{"formula": "single Sc atom on free-standing graphene with a divacancy co-doped by N and O alternating over its 4 rim sites", "xc": "RPBE on r2SCAN+rVV10 geometries", "remark": "the same calculation in r2SCAN+rVV10 missed its lab check", "binding strength at the deepest site, measured from the isolated atom (positive if bound) [eV]": 4.18, "saddle-point energy for permeation relative to the free atom [eV]": -3.45, "energy at the most stable site relative to an adatom on the pristine sheet [eV]": -3.32, "energy change from an adatom on the pristine sheet to the transition state for crossing the sheet [eV]": -2.59}
{"formula": "wurtzite GaN", "sg": "P63mc", "case": "Li on Ga's site next to Sc on Ga's site, charge 0, spin 1, about Cs symmetry, nucleus: N with 3 Ga at 1.94 to 1.96 Å and 1 Li at 2.22 Å, with the most spin, mean of 2 alike", "xc": "DFT-HSE06", "site-projected net spin of p character (PAW sphere) [electrons]": 0.502}
{"formula": "diamond (carbon)", "case": "substitutional Tc (TcC), spin state with total moment 2 μB for defect charge +1 and 1 μB for defect charge 0", "xc": "DFT-r2SCAN", "remark": "this method missed its lab check", "donor level (+1/0) above Ev [eV]": 0.84, "donor level (+1/0) below Ec [eV]": 3.52}
{"formula": "clean Pt(111) single-crystal surface", "case": "ordered monolayer of the carboxylic acid C12H24O3 (R-COOH → RCOO* + ½ H2, R = 11-hydroxyundecyl), 3.75 molecules/nm², 1 per cell", "xc": "r2SCAN+rVV10 on rev-vdW-DF2 geometries", "remark": "this kind of calculation missed its lab check; such changes were mostly too negative", "work function change upon coating [eV]": -1.70}
{"formula": "Cl2 on the fully Si–Cl terminated Si(111) surface", "case": "adsorbed as the whole molecule, 0.87 per square nanometre", "xc": "ωB97M-V//r2SCAN+rVV10", "remark": "not checked against measurements", "energy of adsorption, negative when adsorption is favorable [eV]": -0.18}
{"formula": "FeF3(01-12) at its fivefold site", "case": "reaction Fe* + F* + Sn(acac)2(g) → Fe(acac)* + SnF(acac)(g) at a top Fe atom (originally bonded to 5 F), 1.33 nm² cell", "xc": "rev-vdW-DF2//r2SCAN+rVV10", "remark": "not checked against measurements", "ligand-uptake reaction energy [eV]": -1.12}
{"formula": "reaction ZrCp2Cl2* + AlH3* → ZrCp2Cl* + AlH3Cl* on Al-terminated D023-ZrAl3(110)", "xc": "harmonic transition-state theory on optB88-vdW//rev-vdW-DF2", "remark": "the same calculation in rev-vdW-DF2 missed its lab check on barriers", "200 °C forward rate constant per site at unit coverages, log10(k/s⁻¹)": 5.2, "300 °C forward rate constant per site at unit coverages, log10(k/s⁻¹)": 6.3, "400 °C forward rate constant per site at unit coverages, log10(k/s⁻¹)": 7.1, "base-10 logarithm of the per-site reverse rate constant in s⁻¹ at 300 °C and unit coverages": 5.3}
{"formula": "Cl/Ge(110)", "case": "neutral Al atom on Ge's site, surface supercell of 1.36 nm²", "xc": "HSE06-D3(BJ)//r2SCAN+rVV10", "remark": "r2SCAN+rVV10 missed its lab check; includes a rearrangement of the surface; includes the strain of a crowded layer", "E_seg, sixth layer → top layer, with the top-site Cl released as ½ Cl2 gas (negative = favourable) [eV]": 0.95}
{"formula": "BP:S (F-43m, [S] = 1.3×10²¹ cm⁻³, 3.12% of the P sublattice)", "case": "periodically doped with neutral impurities, r2SCAN cell parameters from before doping, excluding SOC", "xc": "DFT-r2SCAN", "remark": "not checked against measurements", "free electrons per dopant": 1}
{"formula": "β-Si3N4(0001) with 6.0 NH2 and 6.0 NH per nm²", "case": "band of the symmetric N-H stretch of weakly hydrogen-bonded NH2 bonded to Si (one mode per cell) at the reacting site after the step N-H* + N-Hf(NH2)3* → (N)2Hf(NH2)2* + NH3 (earlier: HfCl4 binds at N-H and loses Cl as HCl, then NH3 replaces the grafted group's Cl with NH2, releasing HCl (three times)), 1.5 nm² cell", "xc": "DFT-PBEsol", "remark": "such values missed their lab check in r2SCAN+rVV10; the product may have lower forms", "vibrational frequency in the harmonic approximation [cm⁻¹]": 3397}
{"formula": "reaction WO2Cl2(g) + 2/3 NH3(g) → W(s) + 1/3 N2(g) + O2(g) + 2 HCl(g)", "xc": "optB88-vdW//rev-vdW-DF2", "remark": "this method missed its lab check, putting depositions too far uphill", "reaction energy (electronic) [eV]": 6.43, "free energy of reaction, ΔGr, at 200 °C and a partial pressure of 1 bar for each gas [eV]": 5.22, "free energy of reaction, ΔGr, at 300 °C and a partial pressure of 1 bar for each gas [eV]": 5.01, "free energy of reaction, ΔGr, at 400 °C and a partial pressure of 1 bar for each gas [eV]": 4.80}
{"formula": "Au diffusion along the coincidence interface of Rh(111) with O-terminated α-quartz SiO2(0001)", "case": "matched at 13:4 surface cells, rotated by 13.9°, SiO2 strained by -1.5% and -1.5%", "xc": "DFT-PBEsol", "remark": "the same calculation in r2SCAN missed its lab check; an idealized interface", "Arrhenius activation energy for diffusion along [-101], including any point-defect formation term [eV]": 3.01, "Arrhenius activation energy for diffusion along [1-21], including any point-defect formation term [eV]": 3.01, "change in diffusion activation energy from bulk to boundary (direction of lowest activation energy) [eV]": -0.80, "ΔQ + E_seg for the direction of lowest activation energy, with ΔQ = Qgb − Q_bulk [eV]": -1.66}
{"formula": "O dangling bond (backed by one Hf) with added H near the interface of amorphous HfO2 on monolayer WS2", "case": "distance from interface 1 into the amorphous HfO2: 2.0 Å", "xc": "HISS", "remark": "one site in one model; a lower structure may be missing; not checked against measurements", "passivation reaction energy (negative if exothermic) exchanging atoms with H2 molecules at a Fermi level at mid-gap of monolayer WS2 [eV]": -2.53}
{"formula": "rhombohedral lanthanum aluminum oxide", "sg": "R-3c", "case": "vacancy–Si complex (VO–SiAl), ground-state structure at each charge state q", "xc": "DD-r2SCAN", "remark": "the pair may not be bound; not checked against measurements", "double donor level (+2/+1) above Ev [eV]": 4.26}
{"formula": "HfO2:La (Pca2₁, 6.25% cation-site substitution, 1.56% of O sites vacant for charge balance)", "case": "(001) film, in-plane biaxial strain 0%, a single quasi-random Hf30La2O63 configuration", "xc": "DFT-PBEsol", "remark": "not checked against measurements", "one third of the trace of the static dielectric tensor at fixed strain": 23.3, "film k value (static, out-of-plane, fixed strain)": 24.0, "direction-averaged optical permittivity": 5.11, "long-axis (a) static dielectric constant, strain-clamped": 20.9, "low-frequency dielectric constant along [010], clamped cell": 25.0, "low-frequency dielectric constant along [001], the polar axis, at constant strain": 24.0}
{"formula": "bare GaAs (110) slab subjected to +1.5% in-plane strain", "case": "reaction Ga(CH3)3(g) → Ga(CH3)2* + CH3* (dissociative adsorption; Ga(CH3)2 goes to the As atom and CH3 to the Ga atom) at two bonded surface atoms (bare Ga and bare As), surface supercell of 1.39 nm²", "xc": "r2SCAN+rVV10", "remark": "this method missed its lab check on barriers; a lower path may exist; no saddle was found; the barrier from the intact adsorbed state is unknown", "energy barrier measured from the start of the path [eV]": 0.00}
{"formula": "an extra Ir atom in organosilicate glass (SiCOH) with CH2 as a quarter of its bridges", "case": "mean over cells' lowest sites", "xc": "HSE06 on r2SCAN geometries", "remark": "not checked against measurements; the glass is a bond-switching model; an electronic state is unsure; inside a band", "triple donor level (+3/+2) above Ev [eV]": -0.56, "double donor level (+2/+1) above Ev [eV]": -0.09}
{"formula": "TiN(100) with each replaced N exchanged for 2 O, 5.6 per nm², starting from the bare surface", "case": "recoil ejection of TiO from the surface, kick along the outward normal to the group TiO as a whole with ligands that it shared with its neighbours, which has 1 Ti-N, 3 Ti-O and 1 O-Ti bonds to the surface and whose Ti is outermost, 0.71 nm² cell at 0 K, one trajectory after a recoil of 13.4 eV", "xc": "r2SCAN molecular dynamics", "potential energy gained by the system at time 8.54 fs [eV]": 2.01, "potential energy gained by the system at time 18.08 fs [eV]": 3.85, "potential energy gained by the system at time 28.88 fs [eV]": 5.47, "potential energy gained by the system at time 39.78 fs [eV]": 6.86, "potential energy gained by the system at time 53.32 fs [eV]": 7.12, "potential energy gained by the system at time 69.94 fs [eV]": 7.89}
{"formula": "a free-standing (-111) film of 6 cation layers cut from monoclinic (P21/c) HfO2", "case": "with 2 H2O taken up on each face, doped with 2 Gd for Hf and 1 O vacancy per 44 Å² cell, dopants in the middle layers", "xc": "LDA on r2SCAN+rVV10 geometries", "remark": "not checked against measurements; sensitive to the arrangement of H", "vacuum-level step change abs(ΔE_vac(doped) − ΔE_vac(undoped)) [eV]": 0.50}
{"formula": "amorphous In-Zn-O with In:Zn = 1:2", "case": "O atom (neighbours Zn at 1.93 Å (which has 3 O), Zn at 2.01 Å (4 O), In at 2.18 Å (6 O), In at 2.20 Å (5 O); 2.59 Å from the defect) at an O vacancy (charge +2; the missing O was bonded to 3 In and 1 Zn; nearest metals In at 2.2 Å, Zn at 2.2 Å, In at 2.5 Å, In at 2.5 Å and Zn at 3.2 Å)", "xc": "LAK on r2SCAN geometries", "remark": "such values missed their lab check; a learned potential made the glass; includes a lasting rearrangement of the glass", "¹⁷O NMR quadrupolar coupling parameter C_Q [MHz]": 3.18, "electric field gradient asymmetry parameter": 0.46}
{"formula": "amorphous Ga-Zn oxide (Ga:Zn = 1:2)", "case": "O atom (bonded to 1 Ga and 2 Zn; 3.15 Å from the defect) at interstitial H (charge -1; as a hydroxyl; nearest metals Ga at 2.5 Å, Zn at 2.6 Å, Zn at 2.7 Å, Zn at 2.8 Å and Ga at 2.8 Å)", "xc": "DFT-r2SCAN", "remark": "not checked against measurements; a learned potential made the glass; metals trap two of the electrons, and in HSE06 such forms are almost never as stable as charge +1; without the cell's charged background, about 0.2 eV higher per unit of positive charge; with the core hole its sign may differ", "O 1s XPS binding energy shift (initial-state approximation) referenced to the mean of all O sites in the defect-free film [eV]": -0.22, "O 1s BE shift (initial state only, same atom, defective minus pristine) [eV]": 0.18}
{"formula": "vanadium on In's site in free-standing monolayer InSe", "xc": "dielectric-dependent range-separated hybrid r2SCAN", "stable charge state at midgap Fermi level [e]": 0.00, "most positive stable charge state [e]": 1, "stable charge state, min. [e]": -1}
{"formula": "fluorinated monoclinic ZrO2(-111), with 18.0 F per nm²", "case": "ligand transfer F* + AlCl(CH3)2 → Cl* + AlF(CH3)2, which hands Cl to a top Zr atom (originally bonded to 5 F and 3 O; already with 2 Cl in place of as many F), 1.33 nm² cell", "xc": "RPBE//r2SCAN+rVV10", "remark": "not checked against measurements; the starting surface has a lower form; the surface is metastable, as it has a lower form", "energy of the deepest well located, relative to the separated reactants [eV]": 0.18}
{"formula": "O vacancy near the o-Hf0.5Zr0.5O2(100)/a-Al2O3 interface", "case": "3.4 Å deep in the a-Al2O3 layer measured from interface 1, bonded to 3 Al", "xc": "HISS", "remark": "one site in one model; a metastable level in HSE06; the same calculation in HSE06 missed its lab check", "ε(+1/0) − E_VBM (orthorhombic Hf0.5Zr0.5O2) [eV]": 4.68}
{"formula": "YAG (yttrium aluminium garnet)", "case": "Ca replacing Y (CaY)", "xc": "DFT-r2SCAN", "shortest Ca–O bond length, q = 0 [Å]": 2.30, "off-center distance of the Ca dopant, charge state 0 [Å]": 0.08}
{"formula": "Al(CH3)3(a) → Al(CH3)2(a) + CH3(a) on aluminum-precovered molybdenum (321) at 5.4 Al nm⁻²", "case": "A = 1.11 nm²", "xc": "RPBE//rev-vdW-DF2", "remark": "the barrier may be too low, as DFT didn't follow the whole path; the clean surface's value is doubtful", "transition-state energy relative to that on the clean surface, both referenced to the gas phase [eV]": 0.87}
{"formula": "amorphous In-Ga-O with In:Ga = 1:5", "case": "O atom (bonded to 1 In and 2 Ga; 3.06 Å from the defect) at interstitial H (charge -1; as H on metal; nearest metals Ga at 1.9 Å, In at 1.9 Å, Ga at 3.0 Å, Ga at 3.2 Å and Ga at 3.5 Å)", "xc": "HSE06 on r2SCAN geometries", "remark": "such values missed their lab check; a learned potential made the glass; usually not the lowest form at this charge", "¹⁷O NMR quadrupolar coupling parameter C_Q [MHz]": 4.68}
{"formula": "H_O in a-InHfO (In:Hf = 5:1)", "case": "averaged over 5 sites, each with 4 In neighbours", "xc": "DFT-HSE06", "remark": "a learned potential made the glass; not checked against measurements", "reaction energy (eV/H) for vacancy filling from gaseous H2, empty q = +2, filled q = +1, Fermi level pinned at the CBM, negative = favorable [eV]": -0.08}
{"formula": "Si substituting for C close to the interface between Al2O3 and 4H-SiC(0001)", "case": "interface 2 between Al2O3 and the C face, (000-1), of 4H-SiC, site 0.5 Å into the 4H-SiC, bonded to 1 O and 3 Si", "xc": "DFT-HSE06", "remark": "one site in one model; involves a charge that breaks a bond of the interface's own; not converged with the cell's size; this method missed its lab check", "effective correlation energy U for defect charge q = 0 [eV]": 1.37, "effective correlation energy U for defect charge q = -1 [eV]": -0.65}
{"formula": "InAlP2 (P-4m2) with Se on 1.56% of the P sites (3.4×10²⁰ cm⁻³)", "case": "ordered alloy, periodic array of neutral dopants, at the undoped r2SCAN lattice, no spin-orbit coupling", "xc": "TASK on r2SCAN geometries", "remark": "not checked against measurements", "doping-induced shift of the lowest level of the split conduction band edge [eV]": -0.121, "CB-edge spectral weight in the lowest split level [%]": 38, "ΔE of the second-lowest split CBM level (doped minus undoped) [eV]": 0.011, "CB-edge spectral weight in the 2nd-lowest split level [%]": 59}
{"formula": "InGaZnO4", "sg": "P2/m", "case": "Al on Ga's site next to Li on Zn's site, with its cations ordered, net spin 1 μB at charge 0 and 0 μB at charge -1", "xc": "HISS", "remark": "the pair isn't bound at some charges; from an extrapolated curve; such barriers missed their lab check, and real ones can be far lower", "Marcus barrier for conduction-band electron capture by the 0 charge state [eV]": 0.52, "ΔEb for hole capture, q = -1 (classical, from potential energy curves along the configuration coordinate) [eV]": 0.02, "Marcus-theory energy barrier to hole capture, initial charge -1 [eV]": 0.02}
{"formula": "amorphous In-Ga-Zn oxide (In:Ga:Zn = 2:3:1)", "case": "Zn atom (neighbours O at 1.96, 1.97 and 2.06 Å; H at 1.82 Å; nearest metal Ga at 2.97 Å; 1.82 Å from the defect) at an O vacancy with one H 2.5 Å away (charge -1; as H on metal; the missing O was bonded to 2 In, 1 Ga and 1 Zn; the metals nearest to the vacant site are In at 1.6 Å, Ga at 1.7 Å, Zn at 2.3 Å, In at 2.6 Å and In at 3.5 Å)", "xc": "HSE06 ΔSCF on r2SCAN geometries", "remark": "not checked against measurements; a learned potential made the glass; metals trap two of the electrons, and in HSE06 such forms are almost never as stable as charge +1; without the cell's charged background, about 0.2 eV higher per unit of positive charge", "Zn 2p core-level binding energy shift relative to the Zn average in the defect-free film [eV]": 0.27}